Computed values

Within LAK on r2SCAN geometries, α-Ga2O3 (R-3c) with Sb on 3.12% of the Ga sites (1.3×10²¹ cm⁻³) (periodic array of neutral dopants, at the undoped r2SCAN lattice, no spin-orbit coupling) (remark: not checked against measurements) is found to have a calculated ⟨E⟩ − E_VBM of the Sb s gap level of 2.78 eV, a calculated lower edge of the Sb s gap level relative to the VBM of 2.54 eV, a calculated upper band edge of the Sb s-derived gap state, measured from the VBM of 2.83 eV, a Sb s gap-state filling of 100 % and a Sb character of the Sb s-like in-gap state of 36 %.